First-principles data

Formula, Case, Theory, Remark, Band position (harmonic approximation) [cm⁻¹], Harmonic wavenumber ν̃ of the deuterated analogue (D instead of H) [cm⁻¹]
α-cristobalite SiO₂(101) slab bearing 4.9 single silanols (≡Si-OH) per square nanometer of surface, "band of the skeletal bend at CH bonded to two C and Ir (mixed with the antisymmetric Ir-C stretch of CH bonded to two C and Ir; the lower in wavenumber of 2 such; one mode per cell) at the reacting site after the step O-H* + Ir(EtCp)(cod) → O-Ir(cod)* + EtCpH (cod = 1,5-cyclooctadiene), cell area 1.6 nm²", r²SCAN+rVV10, such values missed their lab check in r2SCAN+rVV10; the product may have lower forms, 616, 538